Simulation summary

r2SCAN+rVV10 gives trigonal InGeTe₃ [P-31m] ((0001) in-plane biaxial strain of -0.5%) an energy relative to the unstrained cell of 0.537 meV/atom and a mean in-plane stress, positive in tension of -0.492 GPa. DFT (r2SCAN) predicts that tetragonal PtSnS₄ [P-4m2] (uniaxial strain ε = +2% along [001]) has an energy relative to the unstrained cell of 1.566 meV/atom and a uniaxial stress, positive in tension of 1.196 GPa. DFT (r2SCAN) gives rhombohedral InCd₂SbO₆ [R3] (uniaxial strain ε = +2.25% along [0001]) an energy relative to the unstrained cell of 2.604 meV/atom and a uniaxial stress, positive in tension of 3.198 GPa. PET-MAD-S 1.6 (machine-learned potential) gives trigonal AlGaCu₂O₄ [P-3m1] ((0001) in-plane biaxial strain of +0.8%) an energy relative to the unstrained cell of 1.365 meV/atom and a mean in-plane stress, positive in tension of 2.579 GPa.